First-principles data

r2SCAN meta-GGA gives β-Ga2O3 (C2/m) with Zr on 8.33% of the Ga sites (3.2×10²¹ cm⁻³) (periodic array of neutral dopants, site beside 6 O, at the undoped r2SCAN lattice, no spin-orbit coupling) (remark: not checked against measurements) a mean energy of the lowest Zr d level in the conduction band (above the valence band edge) of 5.13 eV, a bottom of the lowest Zr d level in the conduction band (above the valence band edge) of 4.89 eV, a top of the lowest Zr d level in the conduction band (above the valence band edge) of 5.22 eV, a filling of the lowest Zr d level in the conduction band of 4 % and a share on Zr of the lowest Zr d level in the conduction band of 64 %. TASK on r²SCAN geometries predicts that SnO2:Zr (P42/mnm, 2.08% of Sn sites, [Zr] = 5.7×10²⁰ cm⁻³) (neutral dopants arranged periodically, fixed undoped r2SCAN cell, without spin-orbit interaction) (remark: not checked against measurements) has a mean energy of the lowest Zr d level in the conduction band (above the valence band edge) of 5.25 eV, a bottom of the lowest Zr d level in the conduction band (above the valence band edge) of 5.08 eV, a top of the lowest Zr d level in the conduction band (above the valence band edge) of 5.37 eV, a filling of the lowest Zr d level in the conduction band of 0.0 % and a share on Zr of the lowest Zr d level in the conduction band of 49 %. TASK on r²SCAN geometries gives InGaZnO4 (R3m) doped with zirconium to 4.9×10²⁰ atoms/cm³ (4% of the gallium sites) (crystalline, separate Ga and Zn layers, periodic dopants (q = 0), undoped r2SCAN cell, w/o SOC) (remark: not checked against measurements) a mean energy of the lowest Zr d level in the conduction band (above the valence band edge) of 5.25 eV, a bottom of the lowest Zr d level in the conduction band (above the valence band edge) of 5.17 eV, a top of the lowest Zr d level in the conduction band (above the valence band edge) of 5.37 eV, a filling of the lowest Zr d level in the conduction band of 0.0 % and a share on Zr of the lowest Zr d level in the conduction band of 57 %.